First-principles data

Q: What does DFT-PBE give for the bcc elemental tantalum (1 1 0) surface (9.4 Å film)?
A: The DOS within ~0.2 eV of EF is 1.321 states/eV per atom.

Q: What does DFT-PBE give for the (010) surface of CoPtAl2 [Pmc21] (5.2 Å film)?
A: The DOS within ~0.2 eV of EF is 0.635 states/eV per atom.

Q: What does DFT-PBEsol give for the (100) surface of PdNiGe [Pmn21] (5.9 Å film)?
A: The DOS within ~0.2 eV of EF is 0.628 states/eV per atom.

Task: estimate the DFT (LDA) result for ZrSnSe4 [P2/m].
Answer: DOS within ~0.2 eV of EF 0.263 states/eV per atom

Q: What does DFT-PBE give for the PtPdGe2 (1 0 0) surface [Pmn21] (7.3 Å film)?
A: The DOS within ~0.2 eV of EF is 0.428 states/eV per atom.

Task: estimate the DFT-PBEsol result for the (100) surface of RuPt [Pmn21] (5.4 Å film).
Answer: DOS within ~0.2 eV of EF 1.550 states/eV per atom

Q: What does vdW-DF give for the (100) surface of TiPdSi2 [Pmn21] (3.9 Å film)?
A: The DOS within ~0.2 eV of EF is 0.800 states/eV per atom.

Q: What does PBE+D3(BJ) give for a sheet of CrCo3O8 [R-3m] (1 layer)?
A: The DOS within ~0.2 eV of EF is 0.753 states/eV per atom and the largest local spin magnetic moment μ_spin is 1.348 μB.